compound  symmetry  case  functional  remark  result
Cd3 S4 Sn1  P4/mmm, #123  selenium incorporated on the sulfur sublattice (next to 5 Cd and 1 Sn), 1 in every 16 substituted  optB88-vdW  doubtful: it includes the strain energy of another functional's geometry  substitutional energy 0.32 eV
Ba2IrPdIn4  Amm2  (010) surface, 4.5 Å film  PBEsol  -  DOS within ~0.2 eV of EF 0.527 states/eV per atom
As4 Ga7 P2 Sb1  Cm, #8  neutral arsenic-on-gallium antisite (site 2 of 7), supercell size: 42 atoms, reference: pure elements  rMS-RPBEl  doubtful: it includes the strain energy of another functional's geometry  defect formation energy 2.07 eV
Cd1 In2 O4  I4_1/amd, #141  silver incorporated on the indium sublattice, 1 in every 8 substituted  HSE06  -  theoretical widest gap in the density of states around EF 1.499 eV; theoretical highest occupied to lowest unoccupied eigenvalue gap 1.499 eV; cell spin magnetic moment 1.999 μ_B; largest local magnetic moment (spin contribution) 0.718 μ_B